{"compound": "NaHSe", "space_group": "P21/m, #11", "method": "r2SCAN", "effective mass of electrons [m_0]": 0.30}
{"compound": "Mg4S3O5", "space_group": "R3, #146", "method": "LDA", "remark": "doubtful", "effective mass of electrons [m_0]": 1.23}
{"compound": "InHgF3", "space_group": "Pm-3m", "method": "vdW-DF-cx", "effective mass of electrons [m_0]": 0.83}
{"compound": "Ga3Al4As7", "space_group": "R3m, #160", "method": "OFR2", "effective mass of electrons [m_0]": 0.08}
{"compound": "Ca2GeSiN4", "space_group": "I-4, #82", "method": "PBEsol", "effective mass of electrons [m_0]": 0.35}
{"compound": "Tl3NbO4", "space_group": "Imm2, #44", "method": "r2SCAN", "effective mass of electrons [m_0]": 0.71}
{"compound": "Ba3SrTe2Br4", "space_group": "Pm, #6", "method": "r²SCAN+D3(BJ)", "remark": "doubtful", "effective mass of electrons [m_0]": 0.63}
{"compound": "Ga3B2P5", "space_group": "R3m, #160", "method": "AK13", "effective mass of electrons [m_0]": 0.31}
{"compound": "BaGa2Se2Te2", "space_group": "Cccm", "method": "LDA", "effective mass of electrons [m_0]": 0.29}
{"compound": "AlFBrI", "space_group": "R3m, #160", "method": "r²SCAN+D3(BJ)", "effective mass of electrons [m_0]": 0.90}
{"compound": "InTiF5", "space_group": "Imm2, #44", "method": "r2SCAN", "remark": "doubtful", "effective mass of electrons [m_0]": 3.47}
{"compound": "GaPOSe2S", "space_group": "P1, #1", "method": "r2SCAN", "remark": "doubtful", "effective mass of electrons [m_0]": 0.90}
{"compound": "K2GeMoN4", "space_group": "I-4, #82", "method": "SOGGA", "effective mass of electrons [m_0]": 1.12}
{"compound": "BaAg2F8", "space_group": "I422, #97", "method": "MS0", "remark": "doubtful", "effective mass of electrons [m_0]": 4.39}
{"compound": "HfZr2Se5S", "space_group": "Cm, #8", "method": "r²SCAN+D3(BJ)", "remark": "doubtful", "effective mass of electrons [m_0]": 0.54}
{"compound": "NaAgO2", "space_group": "C2/c", "method": "AK13", "remark": "doubtful", "effective mass of electrons [m_0]": 2.28}
{"compound": "Li2TlAsCl6", "space_group": "R-3, #148", "method": "HSE06", "effective mass of electrons [m_0]": 0.74}
{"compound": "Sn2Ge3Se2Te3", "space_group": "R3m, #160", "method": "r2SCAN", "effective mass of electrons [m_0]": 0.25}
{"compound": "Mg3InAlS6", "space_group": "R3m, #160", "method": "LDA", "effective mass of electrons [m_0]": 0.24}
{"compound": "CaYAsS", "space_group": "R3m, #160", "method": "r2SCAN", "effective mass of electrons [m_0]": 0.31}
{"compound": "Sr4Sb2O", "space_group": "I4mm, #107", "method": "TM", "remark": "doubtful", "effective mass of electrons [m_0]": 0.22}
{"compound": "Rb5NaSOTe", "space_group": "P4mm", "method": "LDA", "effective mass of electrons [m_0]": 0.35}
{"compound": "LiRhS2", "space_group": "R-3m, #166", "method": "r2SCAN", "effective mass of electrons [m_0]": 0.74}
{"compound": "LaLu3O4F4", "space_group": "Imm2, #44", "method": "PBEsol", "effective mass of electrons [m_0]": 0.91}
{"compound": "ScNbO4", "space_group": "Pnc2, #30", "method": "HISS", "effective mass of electrons [m_0]": 2.14}
{"compound": "LiZrIrSn", "space_group": "F-43m", "method": "LDA", "effective mass of electrons [m_0]": 0.51}
{"compound": "Pb7STe6", "space_group": "R-3m, #166", "method": "r2SCAN", "remark": "doubtful", "effective mass of electrons [m_0]": 0.21}
{"compound": "Ag2Ga2GeO6", "space_group": "C2/m, #12", "method": "PBEsol", "effective mass of electrons [m_0]": 0.39}
{"compound": "Ir4As4Se3S", "space_group": "R3, #146", "method": "SCAN+rVV10", "effective mass of electrons [m_0]": 0.57}
{"compound": "K2InBr5", "space_group": "C2", "method": "r²SCAN+D3(BJ)", "effective mass of electrons [m_0]": 0.59}
{"compound": "Zn6S3Se2Te", "space_group": "P31m", "method": "r2SCAN", "effective mass of electrons [m_0]": 0.18}
{"compound": "SrPbF6", "space_group": "R-3", "method": "MGGAC", "effective mass of electrons [m_0]": 0.73}